{"formula": "BaSr2Ga", "sg": "P4/mmm", "xc": "BLYP", "density of states within about 0.2 eV of the Fermi level [states/eV per atom]": 1.309, "mean Fermi velocity [10⁵ m/s]": 2.520}
{"formula": "NbPtGe", "sg": "P63mc", "xc": "DFT (LDA)", "density of states within about 0.2 eV of the Fermi level [states/eV per atom]": 0.706}
{"formula": "Sn5Ge4Si", "sg": "Imm2", "case": "at 6 GPa", "xc": "r2SCAN+SOC", "density of states within about 0.2 eV of the Fermi level [states/eV per atom]": 0.039}
{"formula": "Sr2AgO4", "sg": "I4/mmm", "xc": "DFT (r2SCAN)", "density of states within about 0.2 eV of the Fermi level [states/eV per atom]": 0.093}
{"formula": "GaIn3", "sg": "Pm-3m", "xc": "optPBE-vdW", "density of states within about 0.2 eV of the Fermi level [states/eV per atom]": 0.528, "mean Fermi velocity [10⁵ m/s]": 10.55, "shear modulus (Hill average) [GPa]": 4.45, "Young's modulus (Hill average) [GPa]": 12.77, "elastic constant C11 [GPa]": 35.36, "elastic constant C12 [GPa]": 31.08}
{"formula": "InTiHf", "sg": "P4/nmm", "xc": "DFT (r2SCAN)", "density of states within about 0.2 eV of the Fermi level [states/eV per atom]": 0.876}
{"formula": "CuAl", "sg": "Pm-3m", "case": "+0.8% biaxial strain in the (001) plane", "xc": "DFT (LDA)", "density of states within about 0.2 eV of the Fermi level [states/eV per atom]": 0.297, "mean Fermi velocity [10⁵ m/s]": 8.899}
{"formula": "Pd7V", "sg": "I4/mmm", "case": "uniaxial strain ε = +2% along [110]", "xc": "TASK", "density of states within about 0.2 eV of the Fermi level [states/eV per atom]": 0.823}
{"formula": "MoZr5", "sg": "Cmmm", "xc": "DFT-PBEsol", "density of states within about 0.2 eV of the Fermi level [states/eV per atom]": 1.293, "shear modulus (Hill average) [GPa]": 35.12, "Young's modulus (Hill average) [GPa]": 94.70, "Poisson's ratio (Hill average)": 0.348, "longitudinal speed of sound in a polycrystal [km/s]": 4.546, "transverse speed of sound in a polycrystal [km/s]": 2.193}
{"formula": "WRuCN", "sg": "I41md", "case": "at the lattice parameters of TiWCN", "xc": "vdW-DF2", "density of states within about 0.2 eV of the Fermi level [states/eV per atom]": 0.978}
{"formula": "Ni2ZrSi2", "sg": "I4/mmm", "case": "uniaxial strain ε = +0.75% along [001]", "xc": "BLYP", "density of states within about 0.2 eV of the Fermi level [states/eV per atom]": 0.606, "energy relative to the unstrained cell [meV/atom]": 0.357, "uniaxial stress, positive in tension [GPa]": 1.152}
{"formula": "W2RuNi", "sg": "P4/mmm", "xc": "DFT (LDA)", "density of states within about 0.2 eV of the Fermi level [states/eV per atom]": 0.555, "mean Fermi velocity [10⁵ m/s]": 5.212}
{"formula": "IrNiIn4", "sg": "P4/mmm", "case": "on the lattice of IrNiSn4", "xc": "HISS", "density of states within about 0.2 eV of the Fermi level [states/eV per atom]": 0.365}
{"formula": "VWTa2C4", "sg": "Cmmm", "xc": "LAK", "density of states within about 0.2 eV of the Fermi level [states/eV per atom]": 0.427}
{"formula": "SnGaCo", "sg": "F-43m", "xc": "DFT-PBEsol", "density of states within about 0.2 eV of the Fermi level [states/eV per atom]": 0.666, "mean Fermi velocity [10⁵ m/s]": 6.058, "shear modulus (Hill average) [GPa]": 45.74, "Young's modulus (Hill average) [GPa]": 121.8, "elastic constant C11 [GPa]": 183.1, "elastic constant C12 [GPa]": 89.69}
{"formula": "NiRaBr6", "sg": "R-3m", "xc": "SOGGA", "density of states within about 0.2 eV of the Fermi level [states/eV per atom]": 0.405}